First-principles data

According to PBEsol, Ga2Al2S2TeSe3 in P1, triclinic has a hole mass (harmonic mean over directions) of 0.440 m_e, a shear modulus (Hill average) of 20.16 GPa, a Young's modulus (Hill average) of 49.75 GPa, a highest zone-centre vibration of the computed cell of 466.4 cm⁻¹, an energy of mixing from GaAlSSe2 and GaAlSTe2 in the Cc structure of 2.410 meV/atom and a Poisson's ratio (Hill average) of 0.234. According to r2SCAN, KRbCa2As2 in P4mm, tetragonal has a hole mass (harmonic mean over directions) of 1.174 m_e and a median energy of the optical transitions of 4.205 eV. According to HSE06, ordered Ga0.2Al0.8N in Immm, orthorhombic has a hole mass (harmonic mean over directions) of 0.636 m_e. At the PBEsol level, CaMnOS in Cmc21, orthorhombic (remark: not the ground state) shows a hole mass (harmonic mean over directions) of 3.159 m_e, a shear modulus (Hill average) of 30.58 GPa, a Young's modulus (Hill average) of 80.62 GPa, a largest spin moment on one atom of 3.872 μB, a Poisson's ratio (Hill average) of 0.318 and a longitudinal speed of sound in a polycrystal of 5.860 km/s. At the PBEsol level, Y2Ga3ScN6 in C2, monoclinic shows a hole mass (harmonic mean over directions) of 0.422 m_e. According to LDA, Cs2Rb2ZnBi2 in R-3m, rhombohedral (remark: doubtful: the gap is so narrow that the bands may be inverted) has a hole mass (harmonic mean over directions) of 1.159 m_e. According to PBEsol, Ba2SnO4 in Ama2 has a hole mass (harmonic mean over directions) of 0.902 m_e. At the WC level, BaMgBi2O5 in Immm shows a hole mass (harmonic mean over directions) of 0.772 m_e. According to HSE06, BaZrSn2O7 in C2, monoclinic has a hole mass (harmonic mean over directions) of 2.041 m_e. According to rev-vdW-DF2, ordered GeS0.5Se0.5 in P21/c, monoclinic has a hole mass (harmonic mean over directions) of 0.425 m_e. At the r2SCAN level, In2HfSiO7 in Cm, monoclinic shows a hole mass (harmonic mean over directions) of 2.579 m_e, a shear modulus (Hill average) of 47.00 GPa, a Young's modulus (Hill average) of 126.0 GPa, a Poisson's ratio (Hill average) of 0.341, a longitudinal speed of sound in a polycrystal of 5.636 km/s and a transverse speed of sound in a polycrystal of 2.772 km/s. According to PBEsol+D3, Ca6SO2Cl6 in P-31m, trigonal has a hole mass (harmonic mean over directions) of 1.030 m_e, a shear modulus (Hill average) of 18.95 GPa, a Young's modulus (Hill average) of 48.47 GPa, a highest zone-centre vibration of the computed cell of 352.5 cm⁻¹, an energy of mixing from Ca2SCl2 and Ca2OCl2 in the P-3m1 structure of 37.37 meV/atom and a Poisson's ratio (Hill average) of 0.279. At the LDA level, a sheet of Ca2In2S5 in P-3m1 (1 layer) shows a hole mass (harmonic mean over directions) of 0.469 m_e. At the PBEsol+D3 level, Ag3PTe2S2 in Pc, monoclinic shows a hole mass (harmonic mean over directions) of 0.721 m_e. At the WC level, Al2PBi in I-42d, tetragonal shows a hole mass (harmonic mean over directions) of 0.195 m_e. According to HSE06, Ca2Pb2Te3S in I4/mmm, tetragonal has a hole mass (harmonic mean over directions) of 0.139 m_e. According to rVV10, SnWMoS6 in Cm, monoclinic (remark: doubtful: the gap is so narrow that the bands may be inverted) has a hole mass (harmonic mean over directions) of 0.698 m_e. At the vdW-DF3-opt2 level, Na2HgF4 in C2/m, monoclinic (remark: doubtful) shows a hole mass (harmonic mean over directions) of 2.917 m_e. At the PBEsol level, Li2TlAsSe3S in Cm shows a hole mass (harmonic mean over directions) of 0.434 m_e, a shear modulus (Hill average) of 12.91 GPa, a Young's modulus (Hill average) of 33.44 GPa, a highest zone-centre vibration of the computed cell of 379.6 cm⁻¹, an energy of mixing from Li2TlAsS4 and Li2TlAsSe4 in the I-42m structure of 1.262 meV/atom and a Poisson's ratio (Hill average) of 0.295. At the TM level, LuBiO4 in C2/c shows a hole mass (harmonic mean over directions) of 3.225 m_e. At the HSE06 level, Hg4Sr3ZnO8 in R-3m, rhombohedral (remark: doubtful) shows a hole mass (harmonic mean over directions) of 1.382 m_e. According to PBEsol+SOC, TaNbO5 in Cm has a hole mass (harmonic mean over directions) of 1.218 m_e. According to TASK, Ag2CdSnTe2SSe in P1, triclinic has a hole mass (harmonic mean over directions) of 0.291 m_e and a median energy of the optical transitions of 4.922 eV. At the r2SCAN+rVV10 level, La2TaN3O in Immm shows a hole mass (harmonic mean over directions) of 0.398 m_e.